First-principles data

r2SCAN+rVV10 gives the reaction O-Ti(OMe)3* + H2O → O-Ti(OH)(OMe)2* + MeOH (co-reactant's ligand exchange; following O-H* + Ti(OMe)4 → O-Ti(OMe)3* + MeOH; the grafted Ti is bonded to one O and one OH of the surface) on OH-terminated anatase TiO2(001) with 4.7 terminal OH groups per nm² (1.28 nm² cell) (remark: the saddle covers only a later part of the step) a TS bond length of the longer of the two Ti–O bonds that are cleaved of 3.73 Å and a lower bound on the imaginary vibrational wavenumber of the transition state of 246 cm-1.